Computed values

EtOH adsorbed on bare Cu(111), coverage 1.14 per nm², intact by r2SCAN+rVV10 -> adsorption-induced deformation energy of the surface 0.04 eV, adsorbate deformation energy 0.02 eV, E_int between the deformed adsorbate and surface -0.71 eV, non-local van der Waals contribution to the adsorption energy -0.27 eV
hexafluoroacetylacetone (enol) adsorbed on Co(0001), with a full layer of H in fcc hollows, coverage 1.19 per nm², intact by r2SCAN+rVV10 -> adsorption-induced deformation energy of the surface 0.00 eV, adsorbate deformation energy 0.03 eV, E_int between the deformed adsorbate and surface -0.66 eV, non-local van der Waals contribution to the adsorption energy -0.54 eV
pyrrole adsorbed on bare α-MoO3(010), coverage 0.77 per nm², intact by r2SCAN+rVV10 (remark: the gap nearly closes, so it's sensitive to the cell and method) -> adsorption-induced deformation energy of the surface 0.03 eV, adsorbate deformation energy 0.03 eV, E_int between the deformed adsorbate and surface -0.56 eV, non-local van der Waals contribution to the adsorption energy -0.21 eV
Si2Cl6 adsorbed on hydroxylated anatase TiO2(001) with 4.7 × 10¹⁴ terminal OH per cm², coverage 0.78 per nm², intact by r2SCAN+rVV10 (remark: the real surface's reconstruction is left out) -> adsorption-induced deformation energy of the surface 2.22 eV, adsorbate deformation energy 2.75 eV, E_int between the deformed adsorbate and surface -5.96 eV, non-local van der Waals contribution to the adsorption energy -0.70 eV
SiMe2(NMe2)2 adsorbed on bare cubic TaN(100), distorted, coverage 0.65 per nm², intact by r2SCAN+rVV10 (remark: partly dissociated, with a bond stretched by over 18%; the thin slab distorts; the surface is metastable, as it has a lower form) -> adsorption-induced deformation energy of the surface 0.48 eV, adsorbate deformation energy 3.85 eV, E_int between the deformed adsorbate and surface -6.84 eV, non-local van der Waals contribution to the adsorption energy -0.99 eV
NF3 on an unpassivated Ge(100) wafer surface, p(2×2) with buckled dimers, coverage 0.78 per nm², intact by r2SCAN+rVV10 (remark: at best metastable, as a reacted form is lower in r2SCAN+rVV10) -> adsorption-induced deformation energy of the surface 0.01 eV, adsorbate deformation energy 0.01 eV, E_int between the deformed adsorbate and surface -0.28 eV, non-local van der Waals contribution to the adsorption energy -0.16 eV, adsorption ΔZPE 0.02 eV, highest harmonic vibrational frequency of the adsorbate 1020 cm^-1
Cl2 adsorbed on α-cristobalite SiO2(101) with 2.4 OSiMe3 and 2.4 OH per nm², coverage 0.61 per nm², intact by r2SCAN+rVV10 (remark: distant slab atoms move, so it may depend on the cell's size; one of several forms of this termination; at best metastable, as a reacted form is lower in r2SCAN+rVV10) -> adsorption-induced deformation energy of the surface 0.05 eV, adsorbate deformation energy 0.00 eV, E_int between the deformed adsorbate and surface -0.44 eV, non-local van der Waals contribution to the adsorption energy -0.23 eV, adsorption ΔZPE 0.02 eV, highest harmonic vibrational frequency of the adsorbate 519 cm^-1
SiH2(NEt2)2 adsorbed on amorphous InGaZnO4 with 6.9 OH per nm², coverage 0.43 per nm², intact by r2SCAN+rVV10 (remark: one small patch, and a learned potential made the glass; the surface is metastable, as it has a lower form; at best metastable, as a reacted form is lower in r2SCAN+rVV10; a bond of the surface opens) -> adsorption-induced deformation energy of the surface 2.09 eV, adsorbate deformation energy 2.63 eV, E_int between the deformed adsorbate and surface -6.44 eV, non-local van der Waals contribution to the adsorption energy -0.70 eV
BF3 adsorbed on Si(111), with one CH3 on each top Si atom, coverage 0.87 per nm², intact by r2SCAN+rVV10 (remark: at best metastable, as a reacted form is lower in r2SCAN+rVV10) -> adsorption-induced deformation energy of the surface 0.01 eV, adsorbate deformation energy 0.01 eV, E_int between the deformed adsorbate and surface -0.24 eV, non-local van der Waals contribution to the adsorption energy -0.11 eV, adsorption ΔZPE 0.01 eV, highest harmonic vibrational frequency of the adsorbate 1445 cm^-1
BCl2 bound to hydroxylated α-Al2O3(0001), areal density of bridging OH 15.3/nm², coverage 0.73 per nm², intact by r2SCAN+rVV10 -> adsorption-induced deformation energy of the surface 0.91 eV, adsorbate deformation energy 0.47 eV, E_int between the deformed adsorbate and surface -3.11 eV, non-local van der Waals contribution to the adsorption energy -0.27 eV, adsorption ΔZPE 0.06 eV, highest harmonic vibrational frequency of the adsorbate 962 cm^-1
MoOCl4 adsorbed on hydroxylated m-HfO2(-111), 2.3 terminal + 2.3 bridging OH nm⁻², coverage 0.76 per nm², intact by r2SCAN+rVV10 (remark: partly dissociated, with a bond stretched by over 18%; a bond of the surface opens) -> adsorption-induced deformation energy of the surface 2.85 eV, adsorbate deformation energy 2.61 eV, E_int between the deformed adsorbate and surface -8.05 eV, non-local van der Waals contribution to the adsorption energy -0.63 eV, adsorption ΔZPE 0.03 eV, highest harmonic vibrational frequency of the adsorbate 1007 cm^-1
trimethyl(pyrrolidino)silane adsorbed on TiN(111), with a full layer of O in the places of the next N, and H on one O in three, coverage 1.08 per nm², intact by r2SCAN+rVV10 (remark: an idealized termination; at best metastable, as a reacted form is lower in r2SCAN+rVV10) -> adsorption-induced deformation energy of the surface 0.01 eV, adsorbate deformation energy 0.01 eV, E_int between the deformed adsorbate and surface -0.76 eV, non-local van der Waals contribution to the adsorption energy -0.49 eV